{"formula": "InAs0.625P0.375/AlP0.25Sb0.75 heterojunction, pseudomorphic on InP(001)", "xc": "HSE06 with spin–orbit coupling", "conduction-band offset (AlP0.25Sb0.75 minus InAs0.625P0.375) [eV]": 0.832, "valence-band offset (InAs0.625P0.375 minus AlP0.25Sb0.75) [eV]": -0.251, "calculated energy gap of InAs0.625P0.375 [eV]": 0.697, "calculated energy gap of AlP0.25Sb0.75 [eV]": 1.28}
{"formula": "InAs0.875P0.125/In0.375Al0.25Ga0.375As heterojunction, pseudomorphic on InP(001)", "xc": "HSE06 with spin–orbit coupling", "conduction-band offset (In0.375Al0.25Ga0.375As minus InAs0.875P0.125) [eV]": 0.383, "valence-band offset (InAs0.875P0.125 minus In0.375Al0.25Ga0.375As) [eV]": 0.167, "calculated energy gap of InAs0.875P0.125 [eV]": 0.447, "calculated energy gap of In0.375Al0.25Ga0.375As [eV]": 0.997}
{"formula": "LaGa0.5Sc0.5O3/BiGa0.5Sc0.5O3 heterojunction, pseudomorphic on BiGa0.5Sc0.5O3(001)", "xc": "a dielectric-dependent hybrid with spin–orbit coupling", "remark": "this method failed a lab check: barrier for electrons", "conduction-band offset (BiGa0.5Sc0.5O3 minus LaGa0.5Sc0.5O3) [eV]": -2.30}
{"formula": "In0.25Ga0.75As0.875Sb0.125/In0.375Al0.5Ga0.125As heterojunction, pseudomorphic on In0.25Al0.75As(001)", "xc": "HSE06 with spin–orbit coupling", "conduction-band offset (In0.375Al0.5Ga0.125As minus In0.25Ga0.75As0.875Sb0.125) [eV]": 0.378, "valence-band offset (In0.25Ga0.75As0.875Sb0.125 minus In0.375Al0.5Ga0.125As) [eV]": 0.428, "calculated energy gap of In0.25Ga0.75As0.875Sb0.125 [eV]": 0.720, "calculated energy gap of In0.375Al0.5Ga0.125As [eV]": 1.53}
{"formula": "silver niobate/lanthanum scandate heterojunction, pseudomorphic on PbHf0.75Ge0.25O3(001)", "xc": "a dielectric-dependent hybrid with spin–orbit coupling", "remark": "this method failed a lab check: barrier for electrons", "conduction-band offset (LaScO3 minus AgNbO3) [eV]": 3.08}
{"formula": "In0.5Al0.5Sb/aluminum antimonide heterojunction, pseudomorphic on In0.5Al0.5Sb(001)", "xc": "HSE06 with spin–orbit coupling", "conduction-band offset (AlSb minus In0.5Al0.5Sb) [eV]": 0.0682, "valence-band offset (In0.5Al0.5Sb minus AlSb) [eV]": 0.108, "calculated energy gap of In0.5Al0.5Sb [eV]": 1.01, "calculated energy gap of AlSb [eV]": 1.18}
{"formula": "In0.5Ga0.5P/In0.375Al0.0625Ga0.5625P heterojunction, pseudomorphic on GaAs(001)", "xc": "HSE06 with spin–orbit coupling", "conduction-band offset (In0.375Al0.0625Ga0.5625P minus In0.5Ga0.5P) [eV]": 0.124, "valence-band offset (In0.5Ga0.5P minus In0.375Al0.0625Ga0.5625P) [eV]": -0.0153, "calculated energy gap of In0.5Ga0.5P [eV]": 1.94, "calculated energy gap of In0.375Al0.0625Ga0.5625P [eV]": 2.05}
{"formula": "InAs0.9375Sb0.0625/AlAs0.0625Sb0.9375 heterojunction, pseudomorphic on GaSb(001)", "xc": "HSE06 with spin–orbit coupling", "conduction-band offset (AlAs0.0625Sb0.9375 minus InAs0.9375Sb0.0625) [eV]": 1.39, "valence-band offset (InAs0.9375Sb0.0625 minus AlAs0.0625Sb0.9375) [eV]": -0.0950, "calculated energy gap of InAs0.9375Sb0.0625 [eV]": 0.201, "calculated energy gap of AlAs0.0625Sb0.9375 [eV]": 1.50}
{"formula": "Zn0.125Cd0.875Te/Hg0.125Cd0.4375Mg0.4375Se0.25Te0.75 heterojunction, pseudomorphic on Zn0.25Cd0.75Te(001)", "xc": "HSE06 with spin–orbit coupling", "conduction-band offset (Hg0.125Cd0.4375Mg0.4375Se0.25Te0.75 minus Zn0.125Cd0.875Te) [eV]": -0.0845, "valence-band offset (Zn0.125Cd0.875Te minus Hg0.125Cd0.4375Mg0.4375Se0.25Te0.75) [eV]": 0.335, "calculated energy gap of Zn0.125Cd0.875Te [eV]": 1.30, "calculated energy gap of Hg0.125Cd0.4375Mg0.4375Se0.25Te0.75 [eV]": 1.55}
{"formula": "Al0.5625Ga0.4375Sb/In0.1875Ga0.8125Sb heterojunction, pseudomorphic on InAs(001)", "xc": "HSE06 with spin–orbit coupling", "conduction-band offset (In0.1875Ga0.8125Sb minus Al0.5625Ga0.4375Sb) [eV]": -0.469, "valence-band offset (Al0.5625Ga0.4375Sb minus In0.1875Ga0.8125Sb) [eV]": -0.316, "calculated energy gap of Al0.5625Ga0.4375Sb [eV]": 1.22, "calculated energy gap of In0.1875Ga0.8125Sb [eV]": 0.439}
{"formula": "gallium nitride/In0.125Al0.375Ga0.5N heterojunction, pseudomorphic on GaN(10−10)", "xc": "HSE06 with spin–orbit coupling", "conduction-band offset (In0.125Al0.375Ga0.5N minus GaN) [eV]": 0.0393, "calculated energy gap of GaN [eV]": 3.22, "calculated energy gap of In0.125Al0.375Ga0.5N [eV]": 3.27}
{"formula": "β-Al0.75Ga1.25O3/β-Al0.5Ga1.5O3 heterojunction, pseudomorphic on β-Al0.75Ga1.25O3(−201)", "xc": "a dielectric-dependent hybrid with spin–orbit coupling", "conduction-band offset (β-Al0.5Ga1.5O3 minus β-Al0.75Ga1.25O3) [eV]": -0.247, "calculated energy gap of β-Al0.75Ga1.25O3 [eV]": 5.95, "calculated energy gap of β-Al0.5Ga1.5O3 [eV]": 5.61}
{"formula": "In0.9375Ga0.0625As0.9375Sb0.0625/In0.75Ga0.25As0.8125Sb0.1875 on InAs(001)", "xc": "HSE06 with spin–orbit coupling", "conduction-band offset (In0.75Ga0.25As0.8125Sb0.1875 minus In0.9375Ga0.0625As0.9375Sb0.0625) [eV]": 0.0887, "valence-band offset (In0.9375Ga0.0625As0.9375Sb0.0625 minus In0.75Ga0.25As0.8125Sb0.1875) [eV]": -0.126, "calculated energy gap of In0.9375Ga0.0625As0.9375Sb0.0625 [eV]": 0.202, "calculated energy gap of In0.75Ga0.25As0.8125Sb0.1875 [eV]": 0.164}
{"formula": "GaAs0.5P0.5/magnesium sulfide heterojunction, pseudomorphic on Ge(110)", "xc": "HSE06 with spin–orbit coupling", "remark": "this method failed a lab check: barrier for electrons", "conduction-band offset (MgS minus GaAs0.5P0.5) [eV]": 0.378}
{"formula": "germanium/silicon heterojunction, pseudomorphic on Si0.25Ge0.75(001)", "measured": "the interface of Ge with Si: valence band offset = 0.17 eV (in size, Ge grown on crystalline Si, Ge likely amorphous, synchrotron photoemission); the interface of Si with Ge: conduction band offset = 0.222 eV (in size, 298 K, n-Ge on p-Si heterojunction, capacitance-voltage)", "xc": "HSE06 with spin–orbit coupling", "conduction-band offset (Si minus Ge) [eV]": -0.727, "valence-band offset (Ge minus Si) [eV]": 0.651, "calculated energy gap of Ge [eV]": 0.704, "calculated energy gap of Si [eV]": 0.627}
{"formula": "Hg0.6875Zn0.3125S/Hg0.0625Zn0.9375Se heterojunction, pseudomorphic on GaAs(001)", "xc": "HSE06 with spin–orbit coupling", "conduction-band offset (Hg0.0625Zn0.9375Se minus Hg0.6875Zn0.3125S) [eV]": 1.16, "valence-band offset (Hg0.6875Zn0.3125S minus Hg0.0625Zn0.9375Se) [eV]": -0.122, "calculated energy gap of Hg0.6875Zn0.3125S [eV]": 1.04, "calculated energy gap of Hg0.0625Zn0.9375Se [eV]": 2.07}
{"formula": "Al0.125Ga0.875As/Al0.375Ga0.625As heterojunction, pseudomorphic on GaAs(110)", "xc": "HSE06 with spin–orbit coupling", "conduction-band offset (Al0.375Ga0.625As minus Al0.125Ga0.875As) [eV]": 0.227, "valence-band offset (Al0.125Ga0.875As minus Al0.375Ga0.625As) [eV]": 0.144, "calculated energy gap of Al0.125Ga0.875As [eV]": 1.44, "calculated energy gap of Al0.375Ga0.625As [eV]": 1.81}
{"formula": "Si0.15625Ge0.84375/silicon heterojunction, pseudomorphic on Si(001)", "xc": "HSE06 with spin–orbit coupling", "conduction-band offset (Si minus Si0.15625Ge0.84375) [eV]": -0.314, "valence-band offset (Si0.15625Ge0.84375 minus Si) [eV]": 0.884, "calculated energy gap of Si0.15625Ge0.84375 [eV]": 0.552, "calculated energy gap of Si [eV]": 1.12}
{"formula": "Al0.25Ga0.75As0.3125P0.6875/Al0.6875Ga0.3125As0.4375P0.5625 on GaAs0.5P0.5(001)", "xc": "HSE06 with spin–orbit coupling", "conduction-band offset (Al0.6875Ga0.3125As0.4375P0.5625 minus Al0.25Ga0.75As0.3125P0.6875) [eV]": -0.174, "valence-band offset (Al0.25Ga0.75As0.3125P0.6875 minus Al0.6875Ga0.3125As0.4375P0.5625) [eV]": 0.197, "calculated energy gap of Al0.25Ga0.75As0.3125P0.6875 [eV]": 2.02, "calculated energy gap of Al0.6875Ga0.3125As0.4375P0.5625 [eV]": 2.05}
{"formula": "Al0.1875Ga0.8125N/In0.0625Al0.375Ga0.5625N on Al0.1875Ga0.8125N(10−10)", "xc": "HSE06 with spin–orbit coupling", "conduction-band offset (In0.0625Al0.375Ga0.5625N minus Al0.1875Ga0.8125N) [eV]": 0.0150, "calculated energy gap of Al0.1875Ga0.8125N [eV]": 3.62, "calculated energy gap of In0.0625Al0.375Ga0.5625N [eV]": 3.68}
{"formula": "germanium/Si0.90625Sn0.09375 heterojunction, pseudomorphic on Si0.75Ge0.25(001)", "xc": "HSE06 with spin–orbit coupling", "conduction-band offset (Si0.90625Sn0.09375 minus Ge) [eV]": -0.427, "valence-band offset (Ge minus Si0.90625Sn0.09375) [eV]": 0.661, "calculated energy gap of Ge [eV]": 0.583, "calculated energy gap of Si0.90625Sn0.09375 [eV]": 0.818}
{"formula": "In0.4375Al0.5625As0.375Sb0.625/In0.0625Al0.9375As0.3125Sb0.6875 heterojunction, pseudomorphic on InAs0.6875Sb0.3125(001)", "xc": "HSE06 with spin–orbit coupling", "conduction-band offset (In0.0625Al0.9375As0.3125Sb0.6875 minus In0.4375Al0.5625As0.375Sb0.625) [eV]": 0.193, "valence-band offset (In0.4375Al0.5625As0.375Sb0.625 minus In0.0625Al0.9375As0.3125Sb0.6875) [eV]": 0.0422, "calculated energy gap of In0.4375Al0.5625As0.375Sb0.625 [eV]": 0.953, "calculated energy gap of In0.0625Al0.9375As0.3125Sb0.6875 [eV]": 1.19}
{"formula": "GaAs0.9375P0.0625/Al0.875Ga0.125As0.875P0.125 on GaAs(001)", "xc": "HSE06 with spin–orbit coupling", "conduction-band offset (Al0.875Ga0.125As0.875P0.125 minus GaAs0.9375P0.0625) [eV]": 0.0685, "valence-band offset (GaAs0.9375P0.0625 minus Al0.875Ga0.125As0.875P0.125) [eV]": 0.541, "calculated energy gap of GaAs0.9375P0.0625 [eV]": 1.35, "calculated energy gap of Al0.875Ga0.125As0.875P0.125 [eV]": 1.96}
{"formula": "Al0.1875Ga0.8125As/In0.125Ga0.875As0.75P0.25 heterojunction, pseudomorphic on GaAs(001)", "xc": "HSE06 with spin–orbit coupling", "conduction-band offset (In0.125Ga0.875As0.75P0.25 minus Al0.1875Ga0.8125As) [eV]": -0.132, "valence-band offset (Al0.1875Ga0.8125As minus In0.125Ga0.875As0.75P0.25) [eV]": -0.0251, "calculated energy gap of Al0.1875Ga0.8125As [eV]": 1.53, "calculated energy gap of In0.125Ga0.875As0.75P0.25 [eV]": 1.38}